First-principles data

reaction MoCp(CO)2(NO)(g) + 4 H2O(g) → Mo(s) + 7 CO(g) + 13/2 H2(g) + 1/2 N2(g) / RPBE//rev-vdW-DF2 (remark: this method missed its lab check, putting depositions too far uphill) / electronic reaction energy 7.34 eV / reaction free energy with each gas at 1 bar (200 °C) -0.09 eV / reaction free energy with each gas at 1 bar (300 °C) -1.31 eV / reaction free energy with each gas at 1 bar (400 °C) -2.54 eV